{"formula": "Pb₇Se₅Te₂", "sg": "R3̄m", "xc": "r2SCAN+rVV10", "hole mass (harmonic mean over directions) [m_e]": 0.149}
{"formula": "Cs₅CuSb₂", "sg": "R3̄m", "xc": "GGA-PBEsol", "formation energy [eV per atom]": -0.4}
{"formula": "VPtAl", "sg": "F4̄3m", "xc": "r²SCAN", "volume [Å³ per atom]": 17}
{"formula": "CaAg₂GeS₄", "sg": "I222", "case": "[100] axis strained uniaxially by -0.75%", "xc": "DD-RSH-CAM", "calculated smallest direct gap [eV]": 2.353}